Calculated properties

In2GaAlO6 (space group R3), neutral In vacancy (site 2 of 2), 40-atom cell, from the pure elements; vdW-DF-cx (remark: doubtful: it includes the strain energy of another functional's geometry); energy of formation 7.67 eV
B2 IrAl (space group Pm-3m), neutral Al-on-Ir antisite, 32-atom cell, Al-rich; PET-OMat-S (machine-learned potential); energy of formation 0.35 eV
Zr3N4 (space group I-43d, #220), neutral missing Zr atom (v_Zr), 28-atom cell, N-rich; MACE-MPA-0 (machine-learned potential); energy of formation 4.42 eV
In2GaP3 (space group P3m1), neutral Ga vacancy, 24-atom cell, from the pure elements; PET-OMat-S+D3(BJ) (machine-learned potential); energy of formation 4.14 eV
TlAuP2 (space group R3m, #160), neutral antisite P on the Tl sublattice (P_Tl), 28-atom cell, from the pure elements; GGA-PBEsol; energy of formation -1.62 eV
AlB5N3P3 (space group Cm), neutral N-on-P antisite (site 2 of 3), 36-atom cell, from the pure elements; PBEsol+D3 (remark: doubtful: it includes the strain energy of another functional's geometry); energy of formation -1.72 eV
B20 CoGe (space group P213), neutral Ge-on-Co antisite, 32-atom cell, Co-rich; LDA (remark: doubtful: it includes the strain energy of another functional's geometry); energy of formation 4.17 eV
ordered Ga0.75Al0.25As (space group P3m1, #156), neutral missing Ga atom (v_Ga) (site 3 of 3), 32-atom cell, from the pure elements; RPBE+D3 (remark: doubtful: it includes the strain energy of another functional's geometry); energy of formation 3.10 eV
ordered AgIn0.5Ga0.5S2 (space group I-4, #82), neutral antisite Ag on the Ga sublattice (Ag_Ga), 32-atom cell, from the pure elements; PET-OMat-S+D3(BJ) (machine-learned potential); energy of formation 2.90 eV
ordered Al0.625In0.125Ga0.25P0.75As0.25 (space group P1, #1), neutral antisite As on the P sublattice (As_P) (site 6 of 6), 32-atom cell, from the pure elements; r²SCAN; energy of formation 0.17 eV
Cu2GaAlSe4 (space group I-4), neutral Ga vacancy, 40-atom cell, from the pure elements; LDA (remark: doubtful: it includes the strain energy of another functional's geometry); energy of formation 2.76 eV
Zr2PtNiSn2 (space group R3m), neutral Ni-on-Sn antisite (10-fold site), 24-atom cell, from the pure elements; PET-OMat-S (machine-learned potential); energy of formation 2.80 eV
1T-TiS2, neutral interstitial Ti (Ti_i), 27-atom cell, Ti-rich; optB88-vdW; energy of formation -2.75 eV
Ti2CN (space group R-3m), neutral H interstitial, 28-atom cell, from the pure elements; GGA-PBE; energy of formation 1.45 eV
marcasite FeS2, neutral antisite Fe on the S sublattice (Fe_S), under +2% of biaxial strain in the (001) plane, 24-atom cell, Fe-rich; LAK (remark: doubtful: it includes the strain energy of another functional's geometry); energy of formation 2.99 eV
ScGaAl2P4 (space group P4/mmm, #123), neutral antisite Ga on the Sc sublattice (Ga_Sc), under +3% of biaxial strain in the (001) plane, 32-atom cell, from the pure elements; r²SCAN; energy of formation 3.39 eV
ordered Ti2In0.5Al0.5C (space group P-6m2, #187), neutral interstitial In (In_i), 32-atom cell, from the pure elements; GGA-PBE; energy of formation 2.04 eV
InN (space group F-43m, #216), neutral Cu in an interstitial position (Cu_i), 32-atom cell, In-rich; WC (remark: doubtful: it includes the strain energy of another functional's geometry); energy of formation 2.35 eV
W3MoS8 (space group P-6m2), neutral S vacancy (site 2 of 4), 48-atom cell, from the pure elements; PET-OMat-S+D3(BJ) (machine-learned potential); energy of formation 3.57 eV
ordered Ga0.5Al0.5B2N3 (space group Cm, #8), neutral missing N atom (v_N) (site 4 of 6), 36-atom cell, from the pure elements; r²SCAN; energy of formation 4.84 eV
Ti5Nb (space group P6/mmm), neutral Nb-on-Ti antisite (14-fold site), 36-atom cell, Ti-rich; r²SCAN+SOC (remark: doubtful: it includes the strain energy of another functional's geometry); energy of formation 0.16 eV
Heusler Ni2MnSi, neutral antisite Si on the Ni sublattice (Si_Ni), 32-atom cell, from the pure elements; PET-OMat-S (machine-learned potential); energy of formation 1.51 eV
ordered Mg0.5Cd0.5S (space group R-3m, #166), neutral O in an interstitial position (O_i), 28-atom cell, from the pure elements; MACE-MPA-0 (machine-learned potential); energy of formation -1.04 eV
ordered Ge0.9375Si0.0625 (space group Pm, #6), neutral missing Ge atom (v_Ge) (site 2 of 15), 32-atom cell, Ge-rich; GGA-PBEsol (remark: doubtful: it includes the strain energy of another functional's geometry); energy of formation 2.39 eV